Simulation summary

With RPBE ΔSCF on r2SCAN+rVV10 geometries, we obtain for a surface Ru atom (bonded to H and 9 Ru, and to C of the adsorbate; 0.2 Å above the adsorbate-free surface's top heavy atom) beside the adsorbed product of the step C5H5* → C5H4* + H* (earlier: Cp is adsorbed alone) on bare (0001)-oriented ruthenium surface (coverage 0.99 per nm²) (remark: its lab check passed, but had no case like this; the product may have lower forms) a Ru 3d5/2 core-level binding energy relative to EF (calibrated against one experimental peak) of 279.86 eV and a ΔBE(Ru 3d5/2) vs. the substrate peak of -0.13 eV.

Calculations on a surface Ru atom (bonded to 6 Al and 4 Ru, and to Mo of the adsorbate; 0.2 Å below the adsorbate-free surface's top heavy atom) beside reacted MoF6 (split into F5Mo (on Al and Ru) and F (on Al and Ru)) on pristine RuAl(110) (coverage 1.00 per nm²) with PBEsol ΔSCF on r2SCAN+rVV10 geometries (remark: its lab check passed, but had no case like this; its calibration, in a metal, may not carry over; other products may be lower) yield a Ru 3d5/2 core-level binding energy relative to EF (calibrated against one experimental peak) of 279.45 eV.